Simulation summary

* cubic ordered Hf0.5Zr0.5Ru [No. 225]: WC (remark: doubtful: it includes the strain energy of another functional's geometry) mixing enthalpy with respect to Pm-3m ZrRu and Pm-3m HfRu 0.733 meV per atom